Compound & Space group & System & Functional & Remark & Result \\
\hline
NbAuAl$_2$ & P4/mmm & lattice fixed to that of NbRhAl$_2$ & HSE06 & - & calculated bandgap 0.00 eV \\
Be$_3$Zn$_3$SeTe$_5$ & P3m1 & - & LDA & - & electron band mass 0.16 m₀ \\
Pb$_4$Ir$_2$Pt$_2$C$_3$N & Fmmm & - & r²SCAN & without LO-TO splitting & ω$_{max}$(Γ) 971 1/cm \\
ordered Hf$_{0.75}$Ti$_{0.25}$C & Pm-3m & - & HSE06 & - & calculated bandgap 0.00 eV \\
PbSi$_5$C$_2$ & Amm2 & - & r²SCAN & - & electronic DOS in a window of about ±0.2 eV centered on the Fermi energy 0.195 states/eV per atom \\
ordered AlAs$_{0.2}$Sb$_{0.8}$ & I-4 & under an applied pressure of 1 GPa & r²SCAN & - & V/N 27.6 Å3/atom \\
CaWF$_6$ & P312 & - & r²SCAN & - & electronic DOS in a window of about ±0.2 eV centered on the Fermi energy 1.951 states/eV per atom \\
LaYZnAl & Imm2 & - & LDA & - & electronic DOS in a window of about ±0.4 eV centered on the Fermi energy 0.830 states/eV per atom \\
CsK$_2$ScP$_2$O$_8$ & P-3m1 & under uniaxial strain of +1.2% in the [11-20] direction & PBEsol & - & total (electronic + ionic) dielectric constant 10.7 \\
Zr$_3$Pt$_4$As$_4$ & I-42m & lattice fixed to that of Zr$_3$Pt$_4$Sb$_4$ & r²SCAN & - & average nearest-neighbor distance 2.685 Å; mean first-shell distance at the As site 2.889 Å \\
Cu$_2$ZnSiSe$_2$Te$_2$ & C2 & - & PET-OMat-S (machine-learned potential) & - & G$_{Hill}$ 26.16 GPa; Young's modulus E in the Hill approximation 67.83 GPa; Poisson's ratio (Voigt–Reuss–Hill average) 0.296; aggregate compressional wave velocity V$_P$ 4.096 km s⁻¹; transverse elastic wave velocity in the polycrystal 2.204 km s⁻¹; elastic Debye temperature θ$_D$ 252.5 K \\
NbW$_6$ & R-3m & - & PBEsol & - & electronic DOS in a window of about ±0.2 eV centered on the Fermi energy 0.403 states/eV per atom; G$_{Hill}$ 147.7 GPa; Young's modulus E in the Hill approximation 381.2 GPa; C$_{11}$ 493.8 GPa; C$_{12}$ 201.4 GPa; C$_{13}$ 214.8 GPa \\
BaAg$_2$SnS$_2$Se$_2$ & C2 & ε$_{biax}$ = -2% in the (001) plane & PET-OMat-S+D3(BJ) (machine-learned potential) & without LO-TO splitting & ω$_{max}$(Γ) 330 1/cm \\
Pb$_2$Sn$_2$MgTe$_5$ & R3m & - & r²SCAN & - & V/N 32.2 Å3/atom \\
BaLu$_3$ & P4/mmm & - & BEEF-vdW & - & C$_{13}$ 22.06 GPa; C$_{33}$ 43.92 GPa; C$_{44}$ 14.19 GPa; Poisson's ratio (Voigt–Reuss–Hill average) 0.287; aggregate compressional wave velocity V$_P$ 2.432 km s⁻¹; transverse elastic wave velocity in the polycrystal 1.330 km s⁻¹ \\
Na$_2$CdTiO$_4$ & I-4 & - & SevenNet-l3i5+D3(BJ) (machine-learned potential) & - & V/N 15.1 Å3/atom \\
Ca$_2$AsCl & P4/mmm & - & vdW-DF2 & - & min. optical phonon freq. at Γ (imag. as negative) 83.35 1/cm \\
MgPt$_2$Ni & Cmmm & shear strain of +6.75% between the [010] and [100] directions & MACE-MPA-0 (machine-learned potential) & - & min. optical phonon freq. at Γ (imag. as negative) 57.76 1/cm \\
BaLa2ZnTe5 & I4/mcm & - & B3LYP & - & calculated bandgap 1.32 eV \\
TiNb$_5$ & Cmmm & under an applied pressure of 7.5 GPa & PBEsol & - & min. optical phonon freq. at Γ (imag. as negative) 114.8 1/cm \\
RaNaSF & P4/nmm & - & PBEsol & - & total (electronic + ionic) dielectric constant 11.7 \\
CaGaAlSe2S2 & P21 & - & r2SCAN+D3(BJ)-ATM & - & V/N 24.2 Å3/atom \\
CsLiMgS2 & C2/m & - & MACE-MPA-0 (machine-learned potential) & - & V/N 26.3 Å3/atom \\
CGe$_2$Pb$_4$Si & I-42m & - & PET-MAD-S 1.6 (machine-learned potential) & - & ΔH$_f$ 0.64 eV/atom \\
SrInSnH & P3m1 & - & PBEsol & - & C$_{13}$ 20.10 GPa; C$_{33}$ 46.01 GPa; C$_{44}$ 28.58 GPa; Poisson's ratio (Voigt–Reuss–Hill average) 0.220; aggregate compressional wave velocity V$_P$ 3.683 km s⁻¹; transverse elastic wave velocity in the polycrystal 2.206 km s⁻¹ \\
Bi$_2$O$_2$S & Pnnm & under uniaxial strain of +1% in the [001] direction & BEEF-vdW & - & E$_{strain}$ 0.622 meV/atom; uniaxial stress (tension positive) 1.155 GPa \\
rhombohedral LiIrSe₂ & #166 & - & r2SCAN+D3(BJ) & - & ΔH$_f$ -0.69 eV/atom \\
Ta$_2$W$_3$Mo$_2$ & R-3m & - & PET-MAD-S 1.6 (machine-learned potential) & - & V/N 16.4 Å3/atom \\
In4AsP3 & Pm-3m & +1% uniaxial strain along [110] & LDA & - & electronic DOS in a window of about ±0.2 eV centered on the Fermi energy 0.588 states/eV per atom \\
Mo$_2$IrSi$_3$ & P4/mmm & - & PET-OMat-S (machine-learned potential) & - & C$_{44}$ 60.72 GPa; Poisson's ratio (Voigt–Reuss–Hill average) 0.376; aggregate compressional wave velocity V$_P$ 5.577 km s⁻¹; transverse elastic wave velocity in the polycrystal 2.489 km s⁻¹; elastic Debye temperature θ$_D$ 348.5 K \\
SnPtS$_2$SeTe & P1 & - & LDA & doubtful: it includes the strain energy of another functional's geometry & Pt$_2$S$_2$SeTe–Sn$_2$S$_2$SeTe mixing energy (Pm endmembers as reference) -5.719 meV/atom \\
Rb$_2$GeSeTe & P2$_1$/m & lattice fixed to that of K$_2$GeSeTe & PBEsol & doubtful & total (electronic + ionic) dielectric constant 12.8 \\